Calculated properties

* an O vacancy holding one H in amorphous In-Ga-Zn oxide (In:Ga:Zn = 4:1:1): HSE06 (relaxed in HSE06) (remark: a learned potential made the glass; not checked against measurements; the RPA puts such levels lower in energy; leaves out sites that trap nothing; some of its traps are shallow in r2SCAN, and may ionise in a larger cell) site-to-site variation (standard deviation) of the +1/-1 defect level 0.29 eV, transition energy E(+1/-1), standard deviation over sites, after any downhill jump in each charge state 0.32 eV
* orthorhombic Hf0.5Zr0.5O2(100) film on an amorphous SiO2 substrate, Si atom (bonded to 3 O at 1.62 Å and 1 Si at 2.41 Å; 1.3 Å from the defect's centre; 3.1 Å into the amorphous SiO2 from the interface) at an O vacancy (charge 0; 2.1 Å into the amorphous SiO2 from the interface) in a stack: r2SCAN ΔSCF on HSE06 geometries (remark: atoms' shifts narrowly missed their lab check; one small model of the interface; the alloy is an ordered stand-in; the frozen core made Si's shifts 12% too large in test molecules) silicon 2p binding energy minus its average over the interior of the amorphous SiO2 lacking the defect -0.53 eV